Computed values

Calculations on the (001) surface of HfMo2Si6 [No. 21] (13.0 Å film) with optB88-vdW yield a DOS near EF (about ±0.2 eV) of 0.394 states/eV per atom. Calculations on the (100) surface of RuO2 [No. 136] (6.7 Å film) with PBE yield a DOS near EF (about ±0.2 eV) of 0.702 states/eV per atom.